Computed values

With DFT-r2SCAN, we obtain for a complex of Ca on the Ga site and B on the Ga site in α-GaN (charge -1, atom: N with 1 B at 1.46 Å, 2 Ga at 1.94 Å and 1 Ca at 2.28 Å, 1.5 Å from the defect) a ground-state Bader charge of N of -1.90 e and a change in N Bader charge relative to the perfect crystal of -0.29 e.